Simulation summary

formula; space group; method; result
huntite-type YGa3(BO3)4; R32; r2SCAN; "in-plane (ab) electron effective mass 0.59 mₑ; m_e*[001] 0.66 mₑ"
BaYFe4O7; P21; r2SCAN+U; "b-axis electron effective mass 9.8 mₑ; electron effective mass in a direction tilted 29 degrees from the c axis 39 mₑ"
painite (CaAl9ZrO15(BO3)); -; r2SCAN; "in-plane (ab) electron effective mass 1.7 mₑ; m_e*[001] 0.67 mₑ"
monoclinic Na2Cd3Br8; C2/m, No. 12; r2SCAN+rVV10; "b-axis electron effective mass 0.31 mₑ; electron effective mass at 17° from the normal to the ab plane 0.32 mₑ; electron effective mass in a direction tilted 17 degrees from the a axis 0.38 mₑ"
monoclinic Hg2Ta2F11; C2/c, No. 15; r2SCAN; effective electron mass at 3° to the a* axis 0.099 mₑ
rhombohedral Sr4RhO6; R-3c, No. 167; r2SCAN; "in-plane (ab) electron effective mass 5.5 mₑ; m_e*[001] 5.3 mₑ"
rhombohedral barium tetrafluorostannate; R-3m, No. 166; r2SCAN; "in-plane (ab) electron effective mass 0.77 mₑ; m_e*[001] 0.47 mₑ"
K2SnBr4; P21212; r2SCAN+rVV10; "m_e*[001] 0.31 mₑ; electron effective mass along a 1.6 mₑ; b-axis electron effective mass 3.3 mₑ"